Computed values

When Zr3Ti3In2C2 in P-4m2 (+2.25% biaxial strain in the (001) plane) is calculated with PBE, the cell volume per atom is 17.8 A^3/atom. When TiInO3 in R3c is calculated with PBEsol, the a-axis length is 5.449 Å, the unit cell dimension c is 13.18 Å, the calculated density is 6.194 g/cc and the mean NN distance is 2.001 Å.